First-principles data

| Compound | Symmetry | Case | Method | Remark | Result |
|---|---|---|---|---|---|
| gaseous SnH(OMe) | - | name: hydrido(methoxo)tin | ωB97M-V//ωB97X-D3(BJ) | - | Sn 5p weight in the excess-electron MO of the relaxed anion 93 %; O 2p weight in the excess-electron MO of the relaxed anion 5 %; RMS radius of the excess-electron orbital in the relaxed anion 2.2 Å |
| interstitial hydrogen in amorphous indium gallium oxide (In:Ga = 1:2) | - | EF at CBM, ½H2 as reference state, 180-atom structure no. 8 | HSE06 (relaxed in HSE06) | a learned potential made the glass; the activation energy is too high, to judge by measurements | E_f + Em (lowest formation energy, long-range migration barrier), q = +1 0.75 eV |
| silanol-terminated SiO2 (α-cristobalite, (101) face) with 4.9 single ≡Si–OH sites per nm² | - | Cl atom (in Cl3H3MoN2; bonded to Mo; accepting 2 H bonds from O) of the adsorbed product of the step O-MoCl4* + N2H4 → O-MoCl3(NHNH2)* + HCl (earlier: MoCl5 binds at O-H and loses Cl as HCl), areal coverage of 0.61 per square nanometer | HSE06 ΔSCF on r2SCAN+rVV10 geometries | not checked against measurements; the product may have lower forms | Cl 2p3/2 binding energy shift relative to Cl bonded to H in gas-phase HCl -3.30 eV |
| alpha-Al2O3 | R-3c | O(i)-O(i) complex, charge -1, spin 1/2, about C1 symmetry, nucleus: Al with 7 O at 1.89 to 2.17 Å, 1.91 Å from the atom with the most spin | PBEsol on HSE06 geometries | this charge is never the stable one | ²⁷Al CQ 3.51 MHz; N↑ − N↓ in the atom's Voronoi cell -0.003 electrons |
| Ni(CH2CHCH2)2* dissociation to Ni(CH2CHCH2)(CH2CHCH)* + H* on the NiAl(110) surface exposing both Al and Ni | - | - | r2SCAN+rVV10//rev-vdW-DF2 | this method puts whole depositions too far uphill | reaction energy for separately adsorbed reactants and products -0.69 eV |
| β-Si3N4 (0001) surface with NH2 and NH densities of 6.0 and 6.0 nm⁻², respectively | - | reaction N-H* + CoCp2 → N-Co(C5H5)* + CpH (first ligand exchange), 1.50 nm² supercell | r2SCAN+rVV10 | not checked against measurements; its electronic state is in doubt | reaction energy from separated reactants to separated products 1.18 eV; overall reaction energy at the best site found, separated reactants to separated products 0.93 eV; desorption energy E_des (gaseous product) 0.09 eV |
| the gas-phase dissociative electron attachment e⁻ + GaH2(SiMe3) → GaH2 + SiMe3⁻ | - | - | ωB97M-V//ωB97X-D3(BJ) | not checked against measurements | 0 K thermochemical threshold energy 2.06 eV |
| Ru(cymene)(tmm) adsorbed on Ru(0001) precovered with 5.0 H per nm² | - | 1.59 nm² cell, cymene: p-cymene, tmm: trimethylenemethane | rev-vdW-DF2 | the search may have missed a lower arrangement of the layer | Bader net charge Q_ads -0.01 e; ΔΦ_ads -1.21 eV; wavenumber of the stiffest harmonic adsorbate mode 3121 cm^-1 |